Formula & Symmetry & Case & Method & Result & experiment \\
\hline
InS & I4/mmm & - & r2SCAN+rVV10 & crystallographic density Dx 5.54 g cm⁻³; energy of cohesion 3.53 eV atom⁻¹ & InS (Pnnm): density = 5.18 g/cm³ \\
ZnCu2O2 & I4/mmm & - & r2SCAN & crystallographic density Dx 4.19 g cm⁻³; energy relative to competing phases 160 meV per atom & - \\
WSi2 & P6222 & no spin & r2SCAN & crystallographic density Dx 9.92 g cm⁻³; energy of cohesion 6.05 eV atom⁻¹; density of states at the Fermi level 0.034 per eV per atom & WSi2 (I4/mmm): density = 9.86 g/cm³ \\
Al2Cu & Immm & - & r2SCAN & crystallographic density Dx 4.57 g cm⁻³; energy relative to competing phases 151 meV per atom; energy of cohesion 3.75 eV atom⁻¹; density of states at the Fermi level 0.34 per eV per atom & Al2Cu (θ, I4/mcm): density = 4.27 g/cm³ \\
monoclinic wolframite NbScO4 & - & - & r2SCAN & crystallographic density Dx 4.80 g cm⁻³; energy relative to competing phases -54 meV per atom; energy of cohesion 7.00 eV atom⁻¹ & - \\
NbGeSb & P4/nmm & - & vdW-DF-cx & crystallographic density Dx 8.45 g cm⁻³; energy relative to competing phases -31 meV per atom; density of states at the Fermi level 0.27 per eV per atom & - \\
Fe2O3 & I41/amd & - & r2SCAN+U & crystallographic density Dx 4.80 g cm⁻³; energy relative to competing phases 53 meV per atom & Fe2O3 (haematite, R-3c): density = 5.2 g/cm³ \\
TlAg5Se & P4/nmm & - & rev-vdW-DF2 & crystallographic density Dx 9.47 g cm⁻³; density of states at the Fermi level 0.22 per eV per atom & - \\
PtZnF6 & R-3 & - & r2SCAN & crystallographic density Dx 6.32 g cm⁻³; energy relative to competing phases -85 meV per atom; energy of cohesion 3.51 eV atom⁻¹ & density = 6.31 g/cm³ (LiSbF6 type, powder) \\
NO3CBF4 & Cm & - & r2SCAN+rVV10 & crystallographic density Dx 2.15 g cm⁻³; energy relative to competing phases 28 meV per atom; energy of cohesion 4.89 eV atom⁻¹ & - \\
AlGaScN3 & Cc & - & r2SCAN & crystallographic density Dx 4.27 g cm⁻³; energy relative to competing phases 127 meV per atom; energy of cohesion 5.50 eV atom⁻¹ & - \\
Al4Au8Y & I4/mmm & - & r2SCAN & crystallographic density Dx 12.86 g cm⁻³; energy relative to competing phases 18 meV per atom; energy of cohesion 4.01 eV atom⁻¹; density of states at the Fermi level 0.36 per eV per atom & - \\
PdCu3O4 & Cmmm & - & r2SCAN+U & crystallographic density Dx 6.67 g cm⁻³; energy relative to competing phases 12 meV per atom & - \\
Nb5Hf & P-3m1 & - & r2SCAN+rVV10 & crystallographic density Dx 9.61 g cm⁻³; energy relative to competing phases 40 meV per atom; energy of cohesion 6.69 eV atom⁻¹; density of states at the Fermi level 1.44 per eV per atom & - \\
ZnCdHg2SeS3 & P2_1 & - & r2SCAN+rVV10 & crystallographic density Dx 6.42 g cm⁻³; energy relative to competing phases 42 meV per atom; energy of cohesion 2.57 eV atom⁻¹ & - \\
WMg3N4 & Pmn2_1 & - & r2SCAN & crystallographic density Dx 5.05 g cm⁻³; energy relative to competing phases -153 meV per atom; energy of cohesion 5.11 eV atom⁻¹ & - \\